First-principles data

DFT (r2SCAN) predicts that TlGa12As13 in R3 has an optical dielectric constant calculated with r2SCAN of 12.45.

DFT (r2SCAN) predicts that NaGaH3 in P21/c has an optical dielectric constant calculated with r2SCAN of 3.44.

DFT (r2SCAN) predicts that X2-Sc2SiO5 has an optical dielectric constant calculated with r2SCAN of 3.62.

DFT (r2SCAN) gives LuHf2ZrN5 in Cmcm an optical dielectric constant calculated with r2SCAN of 9.55.

DFT (r2SCAN) predicts that MgWN2 in P63/mmc has an optical dielectric constant calculated with r2SCAN of 9.94.

DFT (r2SCAN) gives Ba3Ge2Si2Te in P21/m an optical dielectric constant calculated with r2SCAN of 8.07.

DFT (r2SCAN) gives YCuTe2 in P3m1 an optical dielectric constant calculated with r2SCAN of 10.78.

DFT (r2SCAN) gives Cu5Sc3In2O10 in C2221 an optical dielectric constant calculated with r2SCAN of 5.26.

DFT (r2SCAN) predicts that Pb4ZnBeSi4O14 in P-4 has an optical dielectric constant calculated with r2SCAN of 3.81.

DFT (r2SCAN) predicts that CuHg2BS4 in I-4 has an optical dielectric constant calculated with r2SCAN of 10.07.

DFT (r2SCAN) gives CaTi2O5 in Pnma an optical dielectric constant calculated with r2SCAN of 3.71.

DFT (r2SCAN) gives Ba2HoGaSe5 in Cmc21 an optical dielectric constant calculated with r2SCAN of 5.79.

DFT (r2SCAN) gives MgHfS2 in P63/mmc an optical dielectric constant calculated with r2SCAN of 14.42.

DFT (r2SCAN) predicts that Cu3PS4 in I-42m has an optical dielectric constant calculated with r2SCAN of 9.13.

DFT (r2SCAN) gives ScGaO3 in P63cm an optical dielectric constant calculated with r2SCAN of 4.17.

DFT (r2SCAN) gives LaCuTe2 in Pnma an optical dielectric constant calculated with r2SCAN of 9.69.

DFT (r2SCAN) gives smirnite (Bi2O2(TeO3)) an optical dielectric constant calculated with r2SCAN of 5.15.

DFT (r2SCAN) predicts that Ag3Al5S9 in P21 has an optical dielectric constant calculated with r2SCAN of 5.19.

DFT (r2SCAN) predicts that Ag2CuPSe4 in I-4 has an optical dielectric constant calculated with r2SCAN of 10.17.

DFT (r2SCAN) predicts that GaBF4 in P213 has an optical dielectric constant calculated with r2SCAN of 2.35.

DFT (r2SCAN) predicts that As2S9 in R32 has an optical dielectric constant calculated with r2SCAN of 3.24.

DFT (r2SCAN) gives Lu16O23 in P1 an optical dielectric constant calculated with r2SCAN of 4.37.

DFT (r2SCAN) gives LiCuAl2Se4 in I-4 an optical dielectric constant calculated with r2SCAN of 5.72.

DFT (r2SCAN) gives B7O2N5F2 in P21/m an optical dielectric constant calculated with r2SCAN of 2.93.

DFT (r2SCAN) gives MgBe3S4 in Pmn21 an optical dielectric constant calculated with r2SCAN of 4.65.

DFT (r2SCAN) predicts that Si3As2O9 in I-43m has an optical dielectric constant calculated with r2SCAN of 2.89.

DFT (r2SCAN) predicts that Li2HgSiC2 in I-42d has an optical dielectric constant calculated with r2SCAN of 10.31.

DFT (r2SCAN) gives Be2AsN3 in Cmc21 an optical dielectric constant calculated with r2SCAN of 4.90.

DFT (r2SCAN) gives Si7C7H9 in Cm an optical dielectric constant calculated with r2SCAN of 3.87.

DFT (r2SCAN) predicts that Ag2ZnSiO4 in Pc has an optical dielectric constant calculated with r2SCAN of 4.04.

DFT (r2SCAN) gives Ba2SiTe2S2 in P21/m an optical dielectric constant calculated with r2SCAN of 5.52.

DFT (r2SCAN) predicts that LaAgAlTaO6 in P4/nmm has an optical dielectric constant calculated with r2SCAN of 4.73.